Simulation summary

* tetragonal LaScO in P4/nmm: MACE-MPA-0 (machine-learned potential) (remark: without LO-TO splitting) highest zone-center phonon frequency 359 cm-1
* rhombohedral Ti<sub>4</sub>Ru<sub>3</sub> in R-3: PET-OMat-S (machine-learned potential) bulk modulus 187 GPa
* orthorhombic KNaTa<sub>2</sub>O<sub>6</sub> in Amm2, (001) in-plane biaxial strain of +4.5%: HSE06@PBE calculated smallest direct gap 4.011 eV
* rhombohedral MgSc<sub>2</sub>SiS<sub>6</sub> in R-3: SevenNet-0 (machine-learned potential) elastic constant C44 26.93 GPa, Poisson's ratio (Hill average) 0.300, longitudinal speed of sound in a polycrystal 5.845 km/s, transverse speed of sound in a polycrystal 3.121 km/s, elastic Debye temperature 383.4 K
* trigonal VMo<sub>3</sub>S<sub>7</sub>Se in P3m1, in the NbMo<sub>3</sub>S<sub>7</sub>Se lattice: rVV10 density of states within about 0.4 eV of the Fermi level 0.147 states/eV per atom, spin polarisation near the Fermi level -38.94 %, shear modulus (Hill average) 29.78 GPa, Young's modulus (Hill average) 73.89 GPa, elastic constant C11 174.3 GPa, elastic constant C12 47.45 GPa
* orthorhombic IrTl<sub>2</sub>BiO<sub>8</sub> in Cmmm: MACE-MPA-0 (machine-learned potential) volume 14.4 Å³/atom
* cubic carbon diselenide (CSe<sub>2</sub>) in Pa-3: SOGGA11 (remark: doubtful: it includes the strain energy of another functional's geometry) energy relative to the Cmce structure 887.4 meV/atom
* hexagonal SrZnSn in P-6m2: MACE-MPA-0 (machine-learned potential) volume 29.2 Å³/atom
* cubic KTO, (110) in-plane biaxial strain of +0.5%: MACE-MPA-0 (machine-learned potential) energy relative to the unstrained cell 0.712 meV/atom, mean in-plane stress, positive in tension 1.728 GPa
* monoclinic Sr<sub>3</sub>Ca<sub>3</sub>Pb<sub>10</sub> in C2: DFT-HSE06 formation energy -0.46 eV/atom
* tetragonal Ba<sub>2</sub>Mg<sub>5</sub>Si<sub>3</sub> in P4mm: DFT-r2SCAN density of states within about 0.2 eV of the Fermi level 0.259 states/eV per atom
* tetragonal Li<sub>2</sub>MgCdBi<sub>2</sub> in P-4m2: DFT (LDA) shear modulus (Hill average) 20.83 GPa, Young's modulus (Hill average) 53.09 GPa, elastic constant C11 69.90 GPa, elastic constant C12 20.04 GPa, elastic constant C13 28.18 GPa, elastic constant C33 60.67 GPa
* tetragonal NbW in P4/mmm: vdW-DF3-opt2 density of states within about 0.4 eV of the Fermi level 0.685 states/eV per atom, energy relative to the Fd-3m order 17.42 meV/atom
* tetragonal ScPtCo<sub>2</sub> in P4/mmm: DFT-r2SCAN elastic constant C12 184.4 GPa, elastic constant C13 96.60 GPa, elastic constant C33 210.6 GPa, elastic constant C44 89.91 GPa, largest spin moment on one atom 1.669 μB, Poisson's ratio (Hill average) 0.309
* monoclinic V<sub>4</sub>Pd<sub>4</sub>AgAu<sub>3</sub> in C2, (001) in-plane biaxial strain of -1%: DFT-r2SCAN (remark: doubtful) energy relative to the unstrained cell 1.285 meV/atom, mean in-plane stress, positive in tension -1.362 GPa
* monoclinic C<sub>3</sub>H<sub>9</sub>ClSi in P2<sub>1</sub>/m, sheared by +5.4% between the [001] and [010] axes: DFT-r2SCAN mean electron effective mass 0.54 m_e
* triclinic C<sub>9</sub>H<sub>5</sub>N in P-1, (001) in-plane biaxial strain of -0.75%: LC-ωPBE calculated band gap 9.06 eV
* Mg2ScPt9 in R-3m: DFT-PBEsol formation energy -0.51 eV/atom
* Mg2PbHg2Te5 in R3m: DFT-r2SCAN formation energy -0.54 eV/atom
* monoclinic Rb<sub>2</sub>K<sub>2</sub>AuBr<sub>2</sub>Cl in P2/m, (001) in-plane biaxial strain of +3.6%: DFT-r2SCAN energy relative to the unstrained cell 5.095 meV/atom, mean in-plane stress, positive in tension 0.602 GPa
* tetragonal Fe<sub>4</sub>PtPd<sub>2</sub>Ni<sub>3</sub> in P4mm: DFT-HSE06 volume 13.0 Å³/atom
* rhombohedral Au<sub>4</sub>In<sub>3</sub>Sn<sub>3</sub>Sb<sub>2</sub> in R3m, (0001) in-plane biaxial strain of -0.5%: DFT-r2SCAN lattice constant a 4.629 Å, lattice constant c 48.54 Å, density 9.577 g/cm³, mean distance to the nearest neighbour 2.864 Å, shortest distance from In to its first shell of neighbours 2.827 Å, longest distance from In to its first shell of neighbours 3.445 Å
* CsTl2NbSe4 in I-42m: DFT-HSE06 density 5.578 g/cm³, mean distance to the nearest neighbour 2.766 Å, lattice constant a 8.003 Å, lattice constant c 8.836 Å, mean distance from the Se site to its first shell of neighbours 2.397 Å
* epsilon-iron carbide: MS0 density of states within about 0.2 eV of the Fermi level 0.522 states/eV per atom, spin polarisation near the Fermi level -17.03 %, largest spin moment on one atom 2.198 μB
* tetragonal Rh<sub>4</sub>Ni<sub>2</sub>In<sub>2</sub>BC in I4/mmm: WC density of states within about 0.2 eV of the Fermi level 0.476 states/eV per atom
* monoclinic Mg<sub>2</sub>CdHgSeTe<sub>3</sub> in Pm: DFT-HSE06 lattice constant a 7.393 Å, lattice constant b 4.529 Å, lattice constant c 7.823 Å, density 5.220 g/cm³, mean distance to the nearest neighbour 2.717 Å, β of the conventional cell 90.18 °
* orthorhombic Cd<sub>3</sub>HgS<sub>3</sub>Se in Amm2: DFT-HSE06 formation energy -0.61 eV/atom
* monoclinic MgSn<sub>2</sub>Se<sub>3</sub> in C2/m, Imm2 atomic arrangement: DFT-HSE06 lattice constant a 7.201 Å, lattice constant b 12.47 Å, lattice constant c 4.102 Å, density 5.468 g/cm³, mean distance to the nearest neighbour 2.836 Å
* tetragonal Nb<sub>2</sub>Rh<sub>2</sub>InSb in I-42d: MS0 formation energy -0.55 eV/atom
* rhombohedral KSmSe<sub>2</sub> in R-3m, uniaxially strained by +2% along [11-20], zero transverse strain: DFT-PBEsol density of states within about 0.2 eV of the Fermi level 2.271 states/eV per atom, mean Fermi velocity 0.501 10⁵ m/s, spin polarisation near the Fermi level 99.97 %, largest spin moment on one atom 5.210 μB, energy relative to the unstrained cell 1.851 meV/atom, uniaxial stress, positive in tension 1.136 GPa
* Sc3Ta2N5O2 in I4/mmm: DFT-r2SCAN density 6.618 g/cm³, mean distance to the nearest neighbour 2.040 Å, lattice constant a 4.015 Å, lattice constant c 18.64 Å, mean distance from the Sc site to its first shell of neighbours 2.607 Å
* orthorhombic In<sub>4</sub>PAsSb<sub>2</sub> in Aem2, P = 1.5 GPa: MACE-MPA-0 (machine-learned potential) volume 30.8 Å³/atom